Simulation summary

We ran DFT-HSE06 on SrCaPb intermetallic in Pnma and found that its formation energy is -0.69 eV per atom.

We ran r²SCAN+U, with HSE06's ε∞ on K2Cu3Ge5O14 in P-1 and found that its static dielectric constant is 8.2.

We ran vdW-DF3-opt2 on ZnBeO2 in Pna21 and found that its density is 4.84 g/cm³ and its energy above competing phases is 26 meV/atom.

As measured, Zn2SiO4 (willemite, R-3) has a band gap of 5.4 eV. We ran HISS on zinc orthosilicate-III and found that its theoretical band gap by HISS is 5.71 eV and its theoretical excess of the least direct gap over the band gap by HISS is 0.00 eV.

We ran phonons alone in r²SCAN, at 300 K on Ho3P2S in Immm and found that its mean free path of electrons at 300 K in r2SCAN is 14.6 nm.

When SrAg2SiTe4 in I222 is calculated with DFT-HSE06, the theoretical band gap is 0.15 eV.

We ran DFT-r2SCAN on HfZr2Se6 (hafnium zirconium selenide) in P-3m1 and found that its electronic permittivity by r2SCAN is 10.28.

We ran DFT-r2SCAN on manganese metagermanate ilmenite and found that its theoretical Kane energy of the transition across the least direct gap is 0.22 eV.

In the lab, Al2S3 (α, P61) shows a band gap of 4.1 eV (300 K). We ran DFT-HSE06 on Al2S3 in R-3c and found that its theoretical band gap is 3.38 eV.

When Pr2TeS(01-12) surface in R3m is calculated with r²SCAN+rVV10, the surface energy is 0.97 J/m².

We ran DFT-r2SCAN on magnesium rubidium phosphate (RbMgPO4) in Pna21 and found that its formation energy is -2.71 eV per atom.

When KCaBiCl6 (potassium calcium bismuth chloride) in P-31c is calculated with DFT-HSE06, the formation energy is -1.82 eV per atom.

We ran Boltzmann equation in r²SCAN on Al2MoO6 in P42/mnm and found that its share of the lattice thermal conductivity that is tunnelling between modes at 300 K by the Boltzmann equation in r2SCAN is 6.84 %, its ratio of the best direction's lattice thermal conductivity to the worst's at 300 K by the Boltzmann equation in r2SCAN is 1.23, its lattice thermal conductivity in its worst direction at 300 K by the Boltzmann equation in r2SCAN is 9.79 W/(m K), its mean width of the phonons, as a share of their frequency, at 300 K by the Boltzmann equation in r2SCAN is 2.13 % and its mean lattice thermal conductivity in r2SCAN at 300 K is 11.29 W/(m K).

We ran r²SCAN+rVV10 on Rb2Se3 in Cmc21 and found that its bulk modulus is 18 GPa.

When BaZn(BO3)F in P-6 (carriers: both) is calculated with HSE06 with spin-orbit coupling where it matters, averaged at 300 K, the mean hole mass in HSE06 is 2.46 mₑ.

When InSbSe in Pm is calculated with DD-r²SCANH with spin-orbit coupling, the excess of the least direct gap over the band gap by DD-r2SCANH is 0.33 eV.